Computed values

H interstitial near the amorphous HfO2/monolayer WSe2 interface, 5.6 Å deep in the amorphous HfO2 measured from interface #2, number of bonds: 1 to O for charge +1 e, 3 to Hf for charge -1 e / r2SCAN+rVV10 (remark: one site in one model; the same calculation in HSE06 missed its lab check) / transition level above valence band of monolayer WSe2 (+1/-1): 1.31 eV
Se vacancy with added 2 H near the interface of amorphous Al2O3 on monolayer WSe2, interface 1, 1.6 Å deep in the monolayer WSe2 / HISS (remark: one site in one model; includes a wider rearrangement of the stack; the same calculation in HSE06 missed its lab check) / transition level above valence band of monolayer WSe2 (+2/+1): 0.27 eV / transition level above valence band of monolayer WSe2 (+1/0): 1.33 eV / transition level above valence band of monolayer WSe2 (0/-1): 1.10 eV / transition level above valence band of monolayer WSe2 (0/-2): 1.29 eV / transition level above valence band of monolayer WSe2 (-1/-2): 1.49 eV